| compound | space group | system | functional | remark | result |
|---|---|---|---|---|---|
| Fr2CaTe2 | Ibam | - | r2SCAN | - | E$_{form}$ -1.45 eV per atom |
| Al$_2$Ga$_3$BAs$_6$ | P3m1, #156 | - | PET-OMat-S (machine-learned potential) | - | mean atomic volume 22.1 Å^3/atom |
| Hg$_3$BeTeS$_3$ | R3m, #160 | - | r²SCAN+D4 | - | mean atomic volume 24.6 Å^3/atom |
| TiSn$_2$O$_4$ | P$\bar{3}$m1, #164 | - | LDA | - | mean atomic volume 16.1 Å^3/atom |
| ordered AlP$_{0.25}$As$_{0.75}$ | Pmm2, #25 | - | GFN1-xTB (tight binding) | - | lowest optical-branch frequency at the BZ center (negative for an imaginary mode) 57.55 1/cm |
| CuAu$_2$Sc$_3$ | P4/mmm, #123 | - | mBEEF | - | mean atomic volume 18.6 Å^3/atom |
| Ag$_3$PdSc$_4$ | P4/mmm, #123 | - | LDA | doubtful: it includes the strain energy of another functional's geometry | E$_{form}$ -0.45 eV per atom |
| NbVB8 | C2/m | - | PBEsol | - | mean atomic volume 8.4 Å^3/atom |
| AgYO$_2$ | C2/m, #12 | - | r²SCAN+D3(BJ)-ATM | - | mean atomic volume 16.4 Å^3/atom |
| BaZnO2 | Cmcm | - | HSE06 | - | calculated minimum direct band gap 3.880 eV |
| TiPb$_2$Se$_2$S$_2$ | Fmm2, #42 | - | PET-OMat-S (machine-learned potential) | - | bulk modulus K 25 GPa |
| Hg$_6$ZnTe$_7$ | R3m, #160 | - | PBEsol | - | isotropic shear modulus μ (Hill approximation) 14.77 GPa; VRH Young's modulus 39.72 GPa; C11 65.95 GPa; C12 32.58 GPa; C13 28.71 GPa; C33 72.83 GPa |
| beta-Nb$_2$N | - | - | rMS-RPBEl | - | DOS near E$_F$ (about ±0.2 eV) 0.383 states/eV per atom |
| VTe2 | P63mc | - | PBEsol | - | calculated band gap 0.00 eV |
| AlMgIrTi | F$\bar{4}$3m, #216 | - | PET-OMat-S (machine-learned potential) | - | average lattice thermal conductivity at 300 K 8.843 W/(m·K); orientation-averaged phonon thermal conductivity at 300 K for isotopically pure material 8.955 W/(m·K) |
| InPd | Pnma, #62 | - | AM05 | - | mean atomic volume 17.7 Å^3/atom |
| NiIrMnTa | Pmmm, #47 | on the lattice of VMnIrNi | LDA | - | magnetic moment per atom 0.34 μB per atom |
| Cu$_4$KP$_3$ | R$\bar{3}$m, #166 | - | SCAN+rVV10 | - | mean atomic volume 16.9 Å^3/atom |
| NbCsNa$_2$O$_4$ | I$\bar{4}$2m, #121 | -3% biaxial strain in the (001) plane, other dimensions held | BLYP+D3(BJ) | - | lowest optical-branch frequency at the BZ center (negative for an imaginary mode) 90.28 1/cm; average high-frequency dielectric constant 3.054; direction-averaged n(0) 1.748; refractive index difference n$_e$ − n$_o$ 0.015 |
| ordered Mo$_{0.5}$W$_{0.5}$N$_2$ | Pmm2, #25 | - | MS1 | - | mean atomic volume 9.5 Å^3/atom |
| WZrHf$_2$N$_4$ | P3m1, #156 | - | mBEEF | - | DOS near E$_F$ (about ±0.2 eV) 0.323 states/eV per atom |
| ZrHgF$_6$ | R$\bar{3}$, #148 | - | r2SCAN | doubtful: it relaxed to a cell whose proportions differ from the given one's by over 8% | calculated minimum direct band gap 4.834 eV |
| NbHfZrN$_3$ | P3m1, #156 | -2.25% biaxial strain in the (0001) plane | PET-OMat-S (machine-learned potential) | - | lowest optical-branch frequency at the BZ center (negative for an imaginary mode) 112.5 1/cm |
| Ba2LaZrO6 | C2/m | - | PBEsol | without LO-TO splitting | highest-frequency Γ mode without LO–TO splitting 673 1/cm |